r2SCAN ΔSCF on r2SCAN+rVV10 geometries predicts that a surface Mo atom (bonded to O, H and 10 Mo; 1.2 Å below the adsorbate-free surface's top heavy atom) beside the adsorbed product of the step SiH3(NiPr2) → SiH3* + NiPr2* on O(2×1)/Mo(110) with threefold-hollow adsorption at θ_O = 0.5 (adsorbed at an areal density of 0.89/nm²) (remark: its lab check passed, but had no case like this; the product may have lower forms) has a Mo 3d5/2 binding energy (referenced to the Fermi level, calibrated to one measured line) of 227.97 eV, a ΔBE(Mo 3d5/2) vs. the substrate peak of 0.08 eV, a Mo 3d5/2 XPS shift due to initial-state effects, measured from the substrate's own peak of 0.19 eV and a final-state (screening) contribution to the Mo 3d5/2 binding energy shift from the substrate line of -0.11 eV.